Simulation summary

[RPA@r2SCAN] SrZrPI in R3m: heat of formation = -1.20 eV/atom
[HSE] Sn₃Te₂Se in R32: heat of formation = -0.15 eV/atom
[MACE-MPA-0 (machine-learned potential)] RhCo₃Ni₂Al₆ intermetallic in I4/mmm: heat of formation = -0.68 eV/atom
[r²SCAN] ZnCa₂Ge₂O₇ in P-42₁m: heat of formation = -2.39 eV/atom
[DFT-LDA] NaCa₂GaO₄ (sodium calcium gallium oxide) in I-42m: heat of formation = -2.57 eV/atom
[mBEEF] Al₅N₂P₂Sb in I-4m2 (remark: doubtful: it includes the strain energy of another functional's geometry): heat of formation = -0.62 eV/atom
[HSE] Y₃Ni₃Cd₂N₂ (yttrium nickel cadmium nitride) in R-3m (remark: doubtful: it includes the strain energy of another functional's geometry): heat of formation = -0.41 eV/atom
[PET-OMat-S (machine-learned potential)] Sc4RhCo2Mg in R-3m: heat of formation = -0.39 eV/atom
[r²SCAN] UMo4C4 in I4/m: heat of formation = -0.25 eV/atom
[RPA@r2SCAN] V₅Al intermetallic in C2/m: heat of formation = -0.09 eV/atom
[r²SCAN] AsCl5 in P63/mmc (remark: doubtful: it includes the strain energy of another functional's geometry): heat of formation = -0.57 eV/atom
[GGA-PBEsol] InSeO₃H in P-1: heat of formation = -0.80 eV/atom
[DFT-LDA] LaHg2Tl in Fm-3m: heat of formation = -0.51 eV/atom
[GGA-PBEsol] BaAu₂HfSe₄ (barium gold hafnium selenide) in I222: heat of formation = -0.95 eV/atom
[GGA-PBEsol] Al5GaPAs2Sb3 in Cm: heat of formation = -0.24 eV/atom
[SevenNet-l3i5 (machine-learned potential)] Mg₆SnAl intermetallic in P4/mmm: heat of formation = -0.05 eV/atom